Within PBEsol on r2SCAN geometries, an Ir atom dissolved interstitially in amorphous AlN (Fermi level at mid-gap) (remark: not checked against measurements; a learned potential made the glass) is found to have a most stable charge state of 0.00 e. Within PBEsol ΔSCF on r2SCAN+rVV10 geometries, a surface Mo atom (bonded to 10 Mo, and to Al of the adsorbate; level with the adsorbate-free surface's top heavy atom) beside intact adsorbed AlHMe2 on Mo(110) (clean surface) (coverage 0.89 per nm²) (remark: its lab check passed, but had no case like this; partly dissociated, with a bond stretched by over 18%; at best metastable, as a reacted form is lower) is found to have a Mo 3d5/2 core-level binding energy (CLBE, Fermi-level reference, aligned to one measured peak) of 227.60 eV and a ΔE_B(Mo 3d5/2) relative to the substrate line of -0.30 eV.